crystal	space group	system	functional	remark	total energy with respect to the P2/m configuration with 46% unlike-atom pairs [meV/atom]
ordered SrHf₀.₅Zr₀.₅P₂	P1̄, no. 2	-	DFT-PBEsol	-	154.0
Sr₂LuInTe₄	Imma, no. 74	C2/m order with 62% unlike pairs	AM05	doubtful: it includes the strain energy of another functional's geometry	-6.863
BaSr₂MgTe₄	Imma, no. 74	-	DFT-HSE06	-	0.048